| Formula | Method | Remark | Reaction energy (each species adsorbed separately) [eV] |
|---|---|---|---|
| reaction ScCp3* → ScCp2* + (Cp)* on Al/Sc-terminated Al3Sc(111) | optB88-vdW//rev-vdW-DF2 | this method puts whole depositions too far uphill | -0.79 |